Simulation summary

At the the study of a defect (r2SCAN, against HSE06's band edges) level, interstitial Ag in In2Si2O7 [C2/m] shows a defect formation energy for a midgap Fermi level, minimized over the allowed atomic chemical potentials of 2.23 eV and an energy to form the interstitial from its elemental reservoir at a mid-gap Fermi level of 2.23 eV.
According to the study of a defect (r2SCAN+rVV10, against HSE06's band edges), phosphorus substituting for sulfur (PS) in wurtzite-stannite Cu2HgSiS4 has a defect formation energy for a midgap Fermi level, minimized over the allowed atomic chemical potentials of 0.80 eV.
According to the study of a defect (r2SCAN, against HSE06's band edges), nickel substituting for aluminum (NiAl) in GaAl3P4 [P-43m] has a defect formation energy for a midgap Fermi level, minimized over the allowed atomic chemical potentials of 1.87 eV.
According to the study of a defect (r2SCAN+rVV10, against HSE06's band edges), interstitial hydrogen (H_i) in MgHg3Se4 [P-43m] has a defect formation energy for a midgap Fermi level, minimized over the allowed atomic chemical potentials of 0.81 eV.